Simulation summary

r2SCAN meta-GGA predicts that neutral Vac_Pt (site 1 of 3) in Ba2Pt5Ga4 intermetallic (Fmmm) (33-atom supercell) has a DOS within ~0.4 eV of EF of 0.381 states/eV per atom. r2SCAN meta-GGA predicts that Sn_Zr (17-fold site) in zirconium gallium oxide (Zr5Ga3O) (P63/mcm) (1-in-20 replacement) has a DOS within ~0.4 eV of EF of 0.540 states/eV per atom. HSE06 hybrid DFT predicts that CoRh15Al16 intermetallic (Fm-3m) has a DOS within ~0.4 eV of EF of 0.200 states/eV per atom. OFR2 gives a neutral Pt vacancy in Nb3Mo3PtAl (R3) (32-atom cell) a DOS within ~0.4 eV of EF of 0.999 states/eV per atom.